DFT results

At the LDA level, a (10-10)-oriented trigonal YSc2S3 surface in P-3m1, No. 164 (6.4 Å thin film) shows a work function φ of 3.95 eV.
At the HISS level, a (10-10)-oriented hexagonal Mg2MnNi3 surface in P63/mmc, No. 194 (12.7 Å thin film) (remark: doubtful) shows a work function φ of 3.87 eV.
At the HISS level, the (101) surface of Cr3B2 in P4/mbm (7.6 Å film) shows a work function φ of 4.18 eV.
At the PBEsol level, the (110) surface of Ti5Ni3 in P4/mmm (8.4 Å film) shows a work function φ of 3.98 eV.
According to HSE06, a (110)-oriented tetragonal YbAu2 surface in I4/mmm, No. 139 (5.2 Å thin film) has a work function φ of 3.27 eV.
At the HSE06 level, a (101)-oriented tetragonal Mg4NiCu surface in P4/mcc, No. 124 (8.0 Å thin film) shows a work function φ of 3.68 eV.
According to r²SCAN+SOC, a (10-10)-oriented rhombohedral Pt3B2 surface in R-3c, No. 167 (6.8 Å thin film) has a work function φ of 5.33 eV.
According to PBEsol, a (100)-oriented tetragonal SrInP surface in P4/nmm, No. 129 (8.6 Å thin film) (remark: doubtful) has a work function φ of 3.42 eV.